Simulation summary

2H-AlN film 10 microns thick doped at 6 x 10^16 cm^-3 by VASP (mBJ) => VBR 2690 V, peak breakdown field 8.40 MV/cm, log10(J_tunnel) at VBR -7.05 A/cm², electron vd at breakdown 0.673 10⁷ cm/s
2H-GaN drift region with a thickness of 12 µm and a doping level of 5 × 10¹⁵ cm⁻³ by PBE bands corrected to HSE06 with PBE electron-phonon scattering, in energy-diffusion and device equations => VBR 1620 V
4H-BP (thickness 20 µm, doping 3.7e15 cm⁻³) by VASP (PBE) => VBR 803 V, peak breakdown field 1.05 MV/cm, field at which the electron ionization coefficient α equals 10⁴ cm⁻¹ 1.26 MV/cm
1 µm, 1×10¹⁵ cm⁻³ doped InP layer by VASP (mBJ) => VBR 49.3 V, log10(J_tunnel) at VBR -18.6 A/cm², field at which the hole impact ionization coefficient reaches 10⁴ cm⁻¹ 0.437 MV/cm
1.5 × 10¹⁶ cm⁻³ doped, 1.4 µm thick GaP layer by VASP (mBJ) => VBR 69.8 V, electron impact ionization threshold 3.45 eV
20 µm of 3C-C, doped to 6e15 cm⁻³ by VASP (PBE) => VBR 1920 V, electron vd at breakdown 1.66 10⁷ cm/s, minimum hole energy for impact ionisation 6.28 eV
BN (3C polytype, 20 µm layer, dopant conc. 2E+15 cm⁻³) by VASP (mBJ) => VBR 7550 V, field at which the electron ionization coefficient α equals 10⁴ cm⁻¹ 7.57 MV/cm, minimum hole energy for impact ionisation 7.50 eV
2H-AlGaN2 drift region with a thickness of 10 µm and a doping level of 2 × 10¹⁵ cm⁻³ by VASP (PBE) => VBR 2570 V, log10(J_tunnel) at VBR -6.68 A/cm², electron vd at breakdown 1.06 10⁷ cm/s, minimum hole energy for impact ionisation 4.01 eV
4-µm-thick 3C-SiC drift layer with a doping concentration of 6 × 10¹⁶ cm⁻³ by VASP (PBE) => VBR 107 V, peak breakdown field 1.50 MV/cm, field at which the electron ionization coefficient α equals 10⁴ cm⁻¹ 1.08 MV/cm
1.52 µm, 2×10¹⁵ cm⁻³ doped (GeSi)(Si) layer by VASP (mBJ) => VBR 47.4 V, electron vd at breakdown 0.812 10⁷ cm/s, field at which the hole impact ionization coefficient reaches 10⁴ cm⁻¹ 0.367 MV/cm